Calculated properties

| Crystal | System | Theory | Shortest Ti-Mo distance [Å] | Bader charge of the Ti solute [e] | Expansion normal to the boundary, relative to the clean one [Å] |
|---|---|---|---|---|---|
| Ti at the Σ9 (114)[1-10] symmetric tilt grain boundary in bcc Mo | substituting for Mo, 2.37 solute atoms per nm² | r²SCAN | 2.68 | 1.31 | 0.03 |